Simulation summary

DFT (PBEsol) gives Al_6 on F-terminated TiN(111), F filling every site of the next N layer (lowest form found, unreacted with the surface) (remark: the same calculation in r2SCAN+rVV10 missed its lab check; the intact adatom is only metastable; rests on an intact structure that is metastable against reacting with the surface; an idealized termination) a binding energy per atom against isolated adatoms (positive if bound) of 0.97 eV.